4H-SiC, P-Ge pair (P(Si)–Ge(Si)), 4H polytype, charge +1, on the Si site with 4 C at 1.89 to 1.90 Å and the Si site with 4 C at 1.88 to 1.89 Å, atom: C with 1 P at 1.81 Å, 2 Si at 1.91 Å and 1 Ge at 1.99 Å, 1.8 Å from the defect; r²SCAN ΔSCF (remark: such values missed their lab check); C 1s core-level shift relative to the same site in the perfect crystal 1.16 eV; C 1s core-level binding energy shift relative to the average over C sites in the perfect crystal 1.18 eV; C 1s BE shift due to initial-state effects, relative to the same lattice site in the pristine bulk 1.30 eV; screening contribution to the C 1s binding-energy shift with respect to the corresponding site in the pristine crystal -0.14 eV
zinc-blende GeSi, K at the Ge position, atoms exchanged with reservoirs of the pure elements; r²SCAN with HSE06 band edges (remark: not converged with the cell's size; not checked against measurements); favored charge state for the Fermi level at the gap center 0.00 e
amorphous In-Ga oxide (In:Ga = 1:1), O atom (neighbours Ga at 1.86 Å (which has 4 O), Ga at 1.90 Å (5 O), In at 2.10 Å (6 O)), defect-free, quenched sample 7; r2SCAN (remark: not checked against measurements; a learned potential made the glass); initial-state chemical shift of the O 1s binding energy from its mean in the defect-free film -0.37 eV
Ge(111):H with one H on every top-layer Ge atom, after uptake of 0.8 HF per nm², A = 1.25 nm² per surface cell; r²SCAN+rVV10 (remark: a rebuilt layer, which a real surface needn't reach; this method missed its lab check on level shifts); Ev of the slab's upper half relative to E_vac -5.05 eV; LUMO energy of the top half of the slab with respect to the vacuum level -4.23 eV